Simulation summary

Within DFT-r2SCAN, ZnHg4Te5 (R3m) is found to have a formation energy from the elements of -0.26 eV atom⁻¹.
Within r2SCAN+SOC, orthorhombic C1 Hf3 N3 Ta1 (#47) is found to have a formation energy from the elements of -1.50 eV atom⁻¹.
tetragonal Be1 Ge1 Hg1 Se4 (#82) was studied in SevenNet-0 (machine-learned potential), where its formation energy from the elements equals -0.40 eV atom⁻¹.
trigonal B3 Ga1 Sb4 (#156) was studied in DFT-r2SCAN, where its formation energy from the elements equals 0.31 eV atom⁻¹.
Within DFT-r2SCAN, hexagonal hafnium tantalum boride HfTaB<sub>4</sub> (#191) is found to have a formation energy from the elements of -0.88 eV atom⁻¹.
CaCd2Sb2 (P-3m1) was studied in DFT-PBEsol, where its formation energy from the elements equals -0.45 eV atom⁻¹.
Within PET-MAD-S 1.6 (machine-learned potential), Au3Pt (I4/mmm) is found to have a formation energy from the elements of 0.03 eV atom⁻¹.
CaMg3O4 (Cmmm) was studied in DFT-r2SCAN, where its formation energy from the elements equals -2.94 eV atom⁻¹.
tetragonal intermetallic Ag<sub>2</sub>CuAuGa<sub>8</sub> (#139) was studied in rev-vdW-DF2, where its formation energy from the elements equals -0.06 eV atom⁻¹.
Within rev-vdW-DF2, trigonal Al1 Ge1 O3 (#162) (remark: doubtful: it includes the strain energy of another functional's geometry) is found to have a formation energy from the elements of -2.44 eV atom⁻¹.
Within PET-OMat-S (machine-learned potential), monoclinic silver silicide AgSi (#11) is found to have a formation energy from the elements of 0.27 eV atom⁻¹.
Within r2SCAN+SOC, monoclinic Ag2 Ba1 Ge1 S2 Te2 (#5) is found to have a formation energy from the elements of -0.75 eV atom⁻¹.
BeZnHg4TeSe5 (Cm) was studied in SevenNet-0 (machine-learned potential), where its formation energy from the elements equals -0.35 eV atom⁻¹.
α-TeO2 (P41212) was studied in DFT-r2SCAN, where its formation energy from the elements equals -1.06 eV atom⁻¹. In experiments on TeO2 (P41212), the formation enthalpy is -77.69 kcal/mol (298 K).
rhombohedral As1 Ga1 In3 P3 (#160) was studied in DFT-r2SCAN, where its formation energy from the elements equals -0.38 eV atom⁻¹.
Within rVV10, rhombohedral hafnium titanium sulfide Hf<sub>2</sub>TiS<sub>6</sub> (#148) is found to have a formation energy from the elements of -1.60 eV atom⁻¹.
Within TPSS, Cs2K2ZnAs2 (R-3m) (remark: doubtful: it includes the strain energy of another functional's geometry) is found to have a formation energy from the elements of -0.44 eV atom⁻¹.
tetragonal B1 Cs2 K1 P2 (#139) was studied in DFT-r2SCAN, where its formation energy from the elements equals -0.35 eV atom⁻¹.
Within r2SCAN+D3(BJ), tetragonal magnesium platinum arsenide MgPt<sub>5</sub>As (#123) is found to have a formation energy from the elements of -0.54 eV atom⁻¹.
Ni2CuIn (I4/mmm) was studied in DFT-r2SCAN, where its formation energy from the elements equals -0.06 eV atom⁻¹.
Within DFT-HSE06, hexagonal zinc copper phosphide ZnCuP (#189) is found to have a formation energy from the elements of -0.05 eV atom⁻¹.
Within PET-MAD-S 1.6 (machine-learned potential), tetragonal Cl1 F1 H4 Rb2 Zn2 (#139) is found to have a formation energy from the elements of -0.72 eV atom⁻¹.
Within vdW-DF2, monoclinic P2 Se4 Ti1 Zr3 (#6) is found to have a formation energy from the elements of -1.26 eV atom⁻¹.
orthorhombic calcium magnesium mercury fluoride CaMgHgF<sub>6</sub> (#44) was studied in DFT-HSE06 (remark: doubtful: it includes the strain energy of another functional's geometry), where its formation energy from the elements equals -2.99 eV atom⁻¹.
Within DFT-r2SCAN, orthorhombic intermetallic Co<sub>4</sub>GaAlSn<sub>2</sub> (#47) is found to have a formation energy from the elements of -0.03 eV atom⁻¹.
trigonal scandium molybdenum tin nitride ScMoSnN (#164) was studied in DFT-PBEsol, where its formation energy from the elements equals -0.80 eV atom⁻¹.
Within MS-B86bl, CuZrP2 (P4/nmm) is found to have a formation energy from the elements of -0.78 eV atom⁻¹.
Within OFR2, trigonal zirconium vanadium niobium nitride ZrVNb<sub>2</sub>N<sub>4</sub> (#156) is found to have a formation energy from the elements of -1.44 eV atom⁻¹.
Within DFT (LDA), tetragonal intermetallic Zr<sub>5</sub>Ru<sub>3</sub> (#123) is found to have a formation energy from the elements of -0.47 eV atom⁻¹.
Within DFT (LDA), tetragonal silver scandium lead oxide AgScPbO<sub>4</sub> (#82) (remark: doubtful: it includes the strain energy of another functional's geometry) is found to have a formation energy from the elements of -1.53 eV atom⁻¹.
Within WC, Ba3Mg2Cu2As4 (P-3m1) (remark: doubtful: it includes the strain energy of another functional's geometry) is found to have a formation energy from the elements of -0.85 eV atom⁻¹.
Ca2Ag8ZnHg (P-6m2) was studied in DFT-r2SCAN, where its formation energy from the elements equals -0.17 eV atom⁻¹.